compound, space group, theory, heat of formation [eV/atom], observed
Chevrel-type NaMo6S8, -, r²SCAN, -0.89, -
Sc2HfSe4, #11, r2SCAN+rVV10, -1.77, -
K6Au2SiO4, F-43m, r2SCAN+rVV10, -1.38, -
ZrBr, #166, vdW-DF3-opt2, -1.05, -
Ho2CuSb4, #137, r2SCAN+rVV10, -0.79, -
TiTaS4, P2/m, r²SCAN, -1.35, -
Ag2ZnCl6, #5, r2SCAN+rVV10, -0.83, -
KLaMgCl6, #143, r2SCAN+rVV10, -2.48, -
rock-salt ThC, #225, r²SCAN, -0.41, "formation enthalpy = -29.6 kcal/mol (298.15 K, combustion calorimetry)"
LaRe4Si2, Cmmm, r²SCAN, -0.46, -
IrTe3, #162, rev-vdW-DF2, -0.16, -
Ra2LaI2Br5, #11, r2SCAN+rVV10, -2.27, -